{"formula": "LaCr2AlO6 (lanthanum chromium aluminum oxide)", "sg": "R3", "xc": "PBEsol", "remark": "not the ground state", "min. optical phonon freq. at Γ (imag. as negative) [cm⁻¹]": 116.5}
{"formula": "MnRhAgSn", "sg": "F-43m", "xc": "MACE-MPA-0 (machine-learned potential)", "min. optical phonon freq. at Γ (imag. as negative) [cm⁻¹]": 97.26}